First-principles data

compound, space group, case, functional, remark, quadrupole coupling eQVzz/h of ²⁵Mg [MHz], net spin on the atom (in its Voronoi cell) [electrons]
4H-carborundum, -, "Mg_{Si}–C_{i} complex, 4H polytype, charge -1, spin 1/2, on the quasi-cubic site of Si, about Cs symmetry, nucleus: Mg with 5 C at 2.05 to 2.22 Å, part of the defect, 2.22 Å from the atom with the most spin", r2SCAN on HSE06 geometries, -, 17.0, 0.000
diamond (carbon), -, "Mg_{C}–V_{C} complex, charge -2, spin 1, about D3d symmetry, nucleus: Mg with 6 C at 2.06 to 2.07 Å, part of the defect, 2.06 Å from the atom with the most spin", DD-PBE0 on HSE06 geometries, -, -8.76, 0.052
monoclinic zirconium(IV) oxide, "P21/c, #14", "F_{O}–Mg_{Zr} complex, charge 0, spin 1/2, on the O site with 3 Zr at a mean 2.09 Å, about C1 symmetry, nucleus: Mg with 1 F at 2.06 Å and 6 O at 2.14 to 2.45 Å, part of the defect, 2.18 Å from the atom with the most spin", PBEsol on HSE06 geometries, this charge is never the stable one, -3.58, -0.002
periclase (magnesium monoxide), -, "B_{Mg}–Ga_{Mg} complex, charge +1, spin 1/2, about Cs symmetry, nucleus: Mg with 6 O at 2.04 to 2.12 Å and 1 B at 2.53 Å, 2.53 Å from the atom with the most spin", r2SCAN on HSE06 geometries, this charge is never the stable one, -1.39, 0.006